DFT results

compound & system & functional & remark & ordinary Hall effect (OHE) coefficient in a weak a-axis magnetic field at 295 K (negative for electrons) [×10⁻¹⁰ m³/C] & ordinary Hall coefficient for B ∥ b and ω$_{cτ}$ ≪ 1 at 295 K (R$_{H}$ < 0 for electrons) [×10⁻¹⁰ m³/C] & ordinary Hall coefficient R$_{0}$ in the low-field limit (T = 295 K, H ∥ c, negative for electrons) [×10⁻¹⁰ m³/C] & ordinary Hall effect (OHE) coefficient averaged over orientations at 295 K (weak field, negative for electrons) [×10⁻¹⁰ m³/C] \\
\hline
orthorhombic PdSi & r2SCAN structure, axes b < a < c & PBEsol + Boltzmann transport with a constant relaxation time & the same calculation in r2SCAN missed its lab check on Hall coefficients for a constant mean free path & 0.585 & -2.91 & 0.608 & -0.571 \\